formula; symmetry; case; functional; remark; result
reaction intermediate of SnCl2 + Al(CH3)3 → Sn(CH3)Cl + Al(CH3)2Cl (ligand exchange, gas phase); -; spin singlet, original and newly formed bonds coexisting; PBE0-D3(BJ)//ωB97X-D3(BJ); not checked against measurements; enthalpy at 298 K with respect to the infinitely separated reactants -89.8 kJ/mol
Ga2O3 in the amorphous state; -; Ga atom (bonded to 5 O at 1.87 to 2.11 Å), defect-free quenched configuration #1; DFT (r2SCAN); "such values missed their lab check; a learned potential made the glass"; "⁷¹Ga quadrupolar coupling constant C_Q -15.0 MHz; electric field gradient asymmetry parameter 0.59"
symmetric Σ17 [1-10] tilt boundary on (334) in RuAl with the CsCl structure; -; -; DFT (PBEsol); not checked against measurements; work of separation (W_sep) 4.36 J/m²
monoclinic HfO2; -; Nb_{Hf}–V_{O}, O site surrounded by 3 Hf atoms averaging 2.08 Å away, m_tot(q = +2) = 1 μB, m_tot(q = +1) = 0 μB; hybrid DFT (HSE06); "a lower electronic state was found; such energies were too low in their lab check"; "vertical emission energy for recombination of a conduction band electron with the defect in charge state +2 1.18 eV; E_opt (vertical), electron photoionization to the conduction band from charge +1 3.21 eV"
hydroxylated α-Al2O3(0001), with 15.3 bridging OH per nm²; -; "reaction O-SiMe3* + H2O → O-H* + SiMe3(OH) (inhibitor's displacement; following O-H* + SiMe3(NMe2) → O-SiMe3* + HNMe2; the grafted Si is bonded to one O of the surface), 1.37 nm² cell"; ωB97M-V//r²SCAN+rVV10; "not checked against measurements; other bonds change too; the saddle covers only part of the step"; "activation energy from the adsorbed state 2.11 eV; ΔE_TS with reactants at infinite separation as reference 1.49 eV; E_b,rev referenced to the adsorbed products 2.10 eV"
hydrolysis of the Ge-Ge bond in GeH2(GeH3)-GeH3 (a cluster model of germanium) in aqueous solution; -; model with 3 extra explicit waters, reacting directly in pure water without forming an adduct; PBE0-D3(BJ)/SMD//B3LYP-D4; this method missed its lab check; "free energy of the pre-reaction complex with respect to the isolated reactants at 25 °C 19.3 kJ/mol; Gibbs free energy change from the separated reactants to the bond-cleaved intermediate bearing a new group on the central atom at 25 °C 151.9 kJ/mol; Gibbs free energy of the product complex relative to the separated reactants at 25 °C 46.9 kJ/mol"
unsupported 4-cation-layer (110) slab cleaved from ferroelectric o-ZrO2 (Pca21); -; polar axis along c, clean surfaces; one-shot HSE06 on r²SCAN+rVV10 orbitals and geometries; "not checked against measurements; the k-mesh can miss a band edge"; "ionisation potential averaged over the two faces 6.75 eV; mean of the top- and bottom-surface EAs 1.48 eV; theoretical E_gap (counting any surface states) 5.27 eV"
gas-phase ligand exchange Pt(MeCp)(CH3)3 + AlH3 → PtH(MeCp)(CH3)2 + AlH2(CH3); -; -; ωB97X-D3(BJ); -; "entropy of the singlet transition state for step 1 of 2 relative to the separated reactants at 298 K and 1 bar -174.8 J/(mol K); ZPE(TS) − ΣZPE(separated reactants) for step 1 of 2 on the singlet path 11.1 kJ/mol"
amorphous oxide with a metal composition of In:Ga:Zn = 4:1:1; -; Ga atom (bonded to 5 O at 1.88 to 2.11 Å), defect-free quenched configuration #3; HSE06 on r²SCAN geometries; "such values missed their lab check; a learned potential made the glass; the sign means little, as η is near 1"; ⁷¹Ga quadrupolar coupling constant C_Q -6.7 MHz
ferroelectric LiNbO3; -; Ta_{Nb}; hybrid DFT (HSE06); "spin-orbit coupling matters here, and is left out; less sure for a partly filled d or f shell; the carriers may be the host's own; a charge may not be stable; the host's gap is unsure"; "(+4/0) level relative to the valence band maximum 1.16 eV; (+4/0) level's depth below the conduction band minimum 4.07 eV"
wurtzite Al0.75Sc0.25N with Zn on 2.08% of the cation sites and Hf on 2.08% of the cation sites; -; stress-free, one quasi-random Al34Sc12HfZnN48 cell, single domain; r²SCAN+rVV10; not checked against measurements; "33 component of the piezoelectric stress tensor e 2.23 C/m2; 31 component of the piezoelectric stress tensor e -0.70 C/m2; 15 component of the piezoelectric stress tensor e -0.28 C/m2; thin-film piezoelectric stress constant e31,f (clamped) -1.88 C/m2"
reaction NH* → H* + N* on Ni/Si-terminated NiSi(010) (axes b < a < c); -; -; r²SCAN+rVV10//rev-vdW-DF2; not checked against measurements; reaction energy at infinite separation of the adsorbed species 0.10 eV
polar orthorhombic (Pca21) Hf0.5Zr0.5O2 with Yb on 18.8% of the cation sites and compensating vacancies on 4.69% of the O sites; -; cell and ions relaxed to zero stress, single Hf13Zr13Yb6O61 SQS cell; r²SCAN+rVV10; "not checked against measurements; the polar phase is strongly distorted"; "bulk modulus (Voigt–Reuss–Hill average) 214 GPa; arithmetic mean of the Voigt and Reuss shear moduli 90 GPa"
Nb adatom on Si-terminated NbSi2(10-12); -; -; rev-vdW-DF2; the surface itself rearranges; "d(Nb_ads–Si_surf), shortest 2.35 Å; shortest bond from adsorbate Nb to surface Nb 2.77 Å"
amorphous Si3N4 with 4.3×10¹⁴ cm⁻² NH2 and 4.3×10¹⁴ cm⁻² NH; -; "reaction [C4H8O]* + Ru(chd)(CO)3 → [C4H8O]Ru(chd)(CO)2* + CO (Ru(chd)(CO)3 = tricarbonyl(1,3-cyclohexadiene)ruthenium) at a full inhibitor layer of butanal (bound by butanal → C4H8O*; 0.9 per nm²), 1.16 nm² surface unit cell, gas-phase pressure of 10 Pa"; transition-state theory on HSE06-D3(BJ)//r²SCAN+rVV10; "not checked against measurements; a structure isn't fully relaxed; from a constrained structure, not a true saddle; its edge-sharing tetrahedra may be unusually reactive; one patch of a glass that a learned potential made; the final products' energy is unknown; the slab has a lower form; with estimated vibrations"; "log₁₀ of the net reaction rate per surface site (s⁻¹) at 150 °C, side reactions ignored -43.4; log₁₀ of the net reaction rate per surface site (s⁻¹) at 250 °C, side reactions ignored -35.3; log₁₀ of the net reaction rate per surface site (s⁻¹) at 350 °C, side reactions ignored -29.8"
Ca2Pt2Ge; C2/c; crystal structure from r²SCAN, cell edges b, c, a in order of increasing length; r²SCAN+SOC; -; ρ×λ figure of merit (constant mean free path, from the isotropic average of the conductivity tensor) 21.9 ×10⁻¹⁶ Ω m²
Rh; Fm-3m; P–vacancy complex, equilibrium vacancies, 1 bar P2, compound formation excluded; PBEsol on rescaled r²SCAN geometries; "not checked against measurements; it has a very soft mode at the vacancy, so its vibrations are rough; beyond the dilute limit, so only a formal value"; "log10 of the phosphorus solubility (atoms per host atom) at 100 °C 18.0; log10 of the phosphorus solubility (atoms per host atom) at 400 °C 9.0; log10 of the phosphorus solubility (atoms per host atom) at 800 °C 4.8"
O_ads on free-standing monolayer penta-PdS2; -; -; r²SCAN+rVV10; not checked against measurements; binding energy of the free neutral atom to the sheet (positive if bound) 3.90 eV
gaseous SnMe3(OiPr); -; name: isopropoxotrimethyltin; ωB97X-D3(BJ); -; "central atom–ligand distance d(Sn–C) 2.129 Å; d(Sn–O) 1.978 Å; smallest C–Sn–C valence angle 112 deg; largest ∠C–Sn–C 113 deg; smallest C–Sn–O valence angle 103 deg; maximum bond angle θ(C-Sn-O) 108 deg"
dissociation of adsorbed CH3C(CH)CH3 into adsorbed CH3C(C)CH3 and H on Ru(10-15); -; -; harmonic transition-state theory on RPBE//rev-vdW-DF2; -; "log10 k_f(200 °C) in s⁻¹ 10.5; log10 k_f(300 °C) in s⁻¹ 10.9; log10 k_f(400 °C) in s⁻¹ 11.3; common logarithm of the rate constant of the back reaction in s⁻¹ per site, at 300 °C and unit coverages 8.9"
pristine Co(0001); -; ordered monolayer of the phosphonic acid C8H19O3P (R-PO(OH)2 → RPO3H* + ½ H2, R = octyl), 3.81 molecules per square nanometre, with 1 in the computational cell; r²SCAN+rVV10 on rev-vdW-DF2 geometries; not checked against measurements; "monolayer formation energy per molecule from the uncoated substrate and the vapor (negative values favorable) -2.47 eV; work function of the bare surface 5.12 eV"
oxygen vacancy in amorphous indium–gallium oxide (In:Ga atomic ratio 1:5); -; 180-atom supercell, sample 8, E_F at the CBM, referenced to ½O2; DFT (r2SCAN); "a learned potential made the glass; not checked against measurements"; "min. E_f over sites (charge state +2) 2.39 eV; min. E_f over sites (charge state 0) 2.89 eV"
amorphous In-Ga-Zn oxide (In:Ga:Zn = 10:1:1); -; "O atom (bonded to 3 In and 1 Ga; to 2 In and 1 Ga without the defect; 2.49 Å from the defect) at interstitial H (charge -1; as H on metal; nearest metals Zn at 1.8 Å, In at 2.0 Å, In at 2.1 Å, Zn at 3.2 Å and In at 3.3 Å)"; DFT (r2SCAN); "not checked against measurements; a learned potential made the glass; usually not the lowest form at this charge; without the cell's charged background, about 0.2 eV higher per unit of positive charge; with the core hole its sign may differ"; "initial-state ΔBE(O 1s) vs. the O mean in the defect-free film -0.39 eV; change in the atom's initial-state O 1s binding energy on introducing the defect -0.03 eV"
half-monolayer (2×1) phase of O in triply coordinated sites on Mo(110); -; "Cl atom (in Cl3Hf; bonded to Hf, and to 2 Mo of the surface) of the adsorbed product of the step HfCl4 → HfCl3* + Cl*, surface concentration Γ = 0.89 nm⁻²"; r²SCAN ΔSCF on r²SCAN+rVV10 geometries; "its lab check passed, but had no case like this; the product may have lower forms"; Cl 2p3/2 BE (vs. E_F, one-point calibration to experiment) 198.80 eV
freestanding (110)-oriented nonpolar Pbcn Hf0.5Zr0.5O2 thin film with a thickness of 4 cation layers; -; 5.0 x 5.7 x 5.2 Å reference cell for hkl, interleaved Hf and Zr planes, uncovered surfaces; r²SCAN+rVV10; this method missed its lab check; "relative change in interlayer spacing from the bulk value for cation layers 1 and 2 (layer 1 at the surface, mean of the two faces) -0.5 %; relative change in interlayer spacing from the bulk value for cation layers 2 and 3 (layer 1 at the surface, mean of the two faces) -0.6 %"
Ir(acac)3* → Ir(CH3C(O)CC(CH3)O)(acac)2* + H* on Ir(111); -; acac: acetylacetonate; optB88-vdW//rev-vdW-DF2; the same calculation in rev-vdW-DF2 missed its lab check; "intrinsic activation energy of the surface step, from the adsorbed reactant 0.57 eV; E_TS relative to the gas-phase reactant -1.65 eV"
Cu; Fm-3m; Si_Cu-C_i pair, supercell: 108 sites, separation: 1.84 Å, shared host neighbors: none, Cu neighbors of C: 5; PBEsol on rescaled r²SCAN geometries; not checked against measurements; binding energy (positive for attraction) 0.066 eV
CoSi; P213; N_{i}; PBEsol + defect scattering theory; "not checked against measurements; only the initial slope, as a whole at.% may add far less; it's magnetic in only some functionals; may not be converged with the cell's size"; residual resistivity increase per at.% of defects, dilute limit 1110 μΩ cm per at.%
quartz (SiO2); P3221; N_{O}–P_{Si}, charge 0, atom: N with 1 P at 1.52 Å and 1 Si at 1.65 Å, part of the defect; DFT (r2SCAN); -; QTAIM atomic charge of N in the ground state -2.14 e
H/Si(100)-(2×1) at one H per dimer atom; -; reaction Si-H* + SiH2I2 → Si-SiH2I* + HI, 1.18 nm² surface unit cell, gas-phase pressure of 10 Pa; transition-state theory on optB88-vdW//r²SCAN+rVV10; "r2SCAN+rVV10 missed its lab check on sticking probabilities; an upper limit; other bonds change too; the saddle may be that of another motion; with estimated vibrations"; "log₁₀ of the net reaction rate per surface site (s⁻¹) at 150 °C, side reactions ignored -13.1; log₁₀ of the net reaction rate per surface site (s⁻¹) at 250 °C, side reactions ignored -10.6; log₁₀ of the net reaction rate per surface site (s⁻¹) at 350 °C, side reactions ignored -8.9; log₁₀ of the net reaction rate per surface site (s⁻¹) at 450 °C, side reactions ignored -7.6"
amorphous In-Ga oxide (In:Ga = 2:1); -; Ga atom (bonded to 6 O at 1.91 to 2.12 Å), defect-free, quenched sample 2; HSE06 on r²SCAN geometries; "such values missed their lab check; a learned potential made the glass; the sign means little, as η is near 1"; ⁷¹Ga quadrupolar coupling constant C_Q 17.5 MHz
the reaction AlH2(dmap)* → AlH2* + dmap* on Al-terminated θ-CuAl2(001); -; dmap: 1-dimethylamino-2-propoxide; harmonic transition-state theory on RPBE//rev-vdW-DF2; DFT didn't follow the whole path; "log10 k_f(200 °C) in s⁻¹ -1.0; log10 k_f(300 °C) in s⁻¹ 1.5; log10 k_f(400 °C) in s⁻¹ 3.3; common logarithm of the rate constant of the back reaction in s⁻¹ per site, at 300 °C and unit coverages 5.0; log₁₀ of the surface reaction probability per collision from the gas phase at 300 °C -7.8"